compound	space group	system	theory	result	experiment
trinickel silicide (Ni3Si)	P6_3/mmc	-	r2SCAN	enthalpy of formation -0.41 eV atom⁻¹	Ni3Si (Pm-3m): formation enthalpy = -149.1 kJ/mol (298 K)
LaInBiN	P6_3mc	-	HSE06	magnetic moment 0.00 μB/atom	-
Ru3Al2Te	P4/nmm	(001) surface, slab: large	r2SCAN	E_ads(H) from r2SCAN -0.43 eV; E_ads of OOH (r2SCAN) 4.58 eV; r2SCAN adsorption energy of H relative to that of OOH -5.02 eV	-
Ba3Zr2O6	I4/mmm	-	r2SCAN	density 5.96 g/cm3; E_hull (compound itself excluded from the hull) 102 meV atom⁻¹; E_coh 6.31 eV atom⁻¹; density of states at the Fermi energy 0.10 per eV per atom	-